Computed values

We ran r2SCAN meta-GGA on Mg2CdBN3 in P63/mmc (remark: without LO-TO splitting) and found that its ω_max(Γ) is 1793 cm⁻¹. We ran GGA-PBEsol on LaInF6 in Fm-3m (biaxially strained by -1% in the (001) plane) (remark: without LO-TO splitting) and found that its ω_max(Γ) is 600 cm⁻¹.